Computed values

1. low-density a-InGaZnO4 (ρ = 4.75 g/cm³), Zn atom (with a share of the trapped electrons; neighbours O at 1.95, 2.04 and 2.04 Å; nearest metal Ga at 2.55 Å; 1.67 Å from the defect) at an O vacancy (charge 0; the missing O was bonded to 1 Ga and 2 Zn; nearest metals Ga at 1.5 Å, Zn at 1.7 Å, Zn at 2.8 Å, In at 3.1 Å and Ga at 3.6 Å): r²SCAN (remark: not checked against measurements; a learned potential made the glass; with the core hole its sign may differ) initial-state zinc 1s core-electron binding energy minus its mean value in the film without defects 0.56 eV, initial-state Zn 1s core-level shift (CLS) from the same atom's binding energy in the pristine structure 0.71 eV
2. H loss from CHNH* to give HCN* and H* on the Si-terminated (10-11) facet of hexagonal-phase MoSi2: rev-vdW-DF2 (remark: not checked against measurements) energy of reaction with all species adsorbed separately 0.03 eV
3. H2O adsorbed on O-precovered Ir(111) with 5.8 O atoms per nm², simulation cell of 1.03 nm² in the surface plane: rev-vdW-DF2 shortest O–Ir bond length between adsorbate and surface 2.25 Å, oxygen–hydrogen bond length in the adsorbate 0.98 Å
4. bare C54-phase TiSi2(001), bis(acetylacetonato)dioxomolybdenum adsorbed, lateral cell area: 1.57 nm²: RPBE//r2SCAN+rVV10 (remark: not checked against measurements; includes a rearrangement of the surface; the slab has a lower form) non-dissociative adsorption energy (negative if bound) -1.50 eV